## Si₄O₅N₂/Si(001) interface, Si atom (bonded to 1 H at 1.47 Å, 1 O at 1.62 Å and 2 N at 1.74 to 1.78 Å; 1.9 Å into the amorphous Si4O5N2 from the interface) in a stack
r2SCAN ΔSCF on HSE06 geometries results
remark: atoms' shifts narrowly missed their lab check; one small model of the interface; the frozen core made Si's shifts 12% too large in test molecules; includes this model's interface dipole
Si 2p core-electron binding energy shift (ΔCEBE), with the average inside the silicon set to zero: 2.79 eV

## gaseous IrHF, name: fluorohydridoiridium
ωB97M-V//ωB97X-D3(BJ) results
remark: not checked against measurements
vertical detachment energy (VDE) of the anion: 2.69 eV

## uncovered (0001) face of ruthenium, O atom (bonded to C, and to 2 Ru of the surface) of intact adsorbed HCHO, coverage 0.99 per nm²
r2SCAN ΔSCF on r2SCAN+rVV10 geometries results
remark: not checked against measurements
ΔE_B(O 1s) relative to C-bonded O in HCHO gas with the surface's pre-adsorption work function added: -3.85 eV
O 1s initial-state shift vs. C-bound O in HCHO(g), adsorbate-free surface work function added: 1.15 eV
electronic relaxation part of the work-function-corrected oxygen 1s XPS shift vs. O attached to C in HCHO vapour (Φ of the adsorbate-free surface added): -5.00 eV

## hydroxylated monoclinic ZrO2(-111), with 4.5 bridging OH per nm², reaction O-H* + Ru(dmpd)2 → O-Ru(dmpd)* + Hdmpd (Ru(dmpd)2 = bis(2,4-dimethylpentadienyl)ruthenium), 1.33 nm² cell
optB88-vdW//r2SCAN+rVV10 results
remark: not checked against measurements
ΔE, separated reactants → adsorbed products: -0.68 eV
ΔE_r for non-interacting reactants going to non-interacting products: 0.71 eV
E(separated products) − E(separated reactants), with the surface annealed: -0.06 eV
by-product desorption energy: 1.39 eV

## uncovered (110) face of molybdenum, Br atom (bonded to Hf, and to Mo of the surface; one of 2 alike) of intact adsorbed HfBr4, coverage 0.89 per nm²
RPBE ΔSCF on r2SCAN+rVV10 geometries results
remark: not checked against measurements; partly dissociated, with a bond stretched by over 18%
ΔE_B(Br 3d5/2) relative to Hf-bonded Br in HfBr₄ gas with the surface's pre-adsorption work function added: -2.08 eV

## PtSrAs (P6₃/mmc), r2SCAN structure
LAK + Boltzmann transport with a constant mean free path results
remark: the same calculation in r2SCAN missed its lab check; so anisotropic that a polycrystal's value can lie far from the mean
apparent carrier conc. n_Hall at 295 K (from magnitude of avg. R_H): 1.15 ×10²² cm⁻³
Hall mobility per nm of mean free path at 295 K: 3.55 cm2/V·s

## otherwise clean Si(001)-2×1, band of the rock of SiH2 bonded to Ge and Si (mixed with the motion of the slab's own bonds; one mode per cell) at the reacting site before the step SiH2* → SiH* + H* (bridging neighbouring atoms of two dimers in one row (Si and Ge)), 2.4 nm² cell
DFT (PBEsol) results
remark: not checked against measurements
IR intensity per cell with the field normal to the surface: 0.5 km/mol

## tetragonal (P42/nmc) HfO2 with In on 6.25% of the cation sites and Nb on 6.25% of the cation sites, stress-free, one quasi-random Hf28In2Nb2O64 cell
HSE06 hybrid DFT results
remark: not checked against measurements; the tetragonal cell is distorted, and is tetragonal only on average
average high-frequency dielectric constant ε_∞: 4.47

## Yb-doped antipolar orthorhombic Pbca ZrO₂ with 6.25% Yb on the cation sites and 1.56% charge-compensating O vacancies on the O sites, stress-free, one quasi-random Zr30Yb2O63 cell
r2SCAN+rVV10 results
Q_Bader(Yb), mean: 2.20 e
Q_Bader(Zr), mean: 2.69 e
Q_Bader(O), mean: -1.35 e

## the gas-phase dissociative ionization e⁻ + Sn(OtBu) → Sn⁺ + OtBu + 2 e⁻
r2SCAN-D4//ωB97X-D3(BJ) results
remark: not checked against measurements
thermochemical threshold at 0 K: 10.42 eV

## wurtzite Al₀.₈₃Sc₀.₁₇N with 8.33% Lu on the cation sublattice, stress-free, one quasi-random Al36Sc8Lu4N48 cell, single domain
DFT (PBEsol) results
remark: not checked against measurements
elastic stiffness C11: 302 GPa
elastic stiffness C12: 145 GPa
elastic stiffness C13: 126 GPa
elastic stiffness C33: 226 GPa
elastic stiffness C44: 96 GPa

## gaseous RuF3(OH), name: trifluoro(hydroxo)ruthenium
r2SCAN-D4//ωB97X-D3(BJ) results
remark: not checked against measurements; a ground state's spin is unsure
vertical IP: 11.27 eV
IP_ad: 10.34 eV
electron affinity at the fixed neutral geometry: 3.24 eV
adiabatic EA: 3.61 eV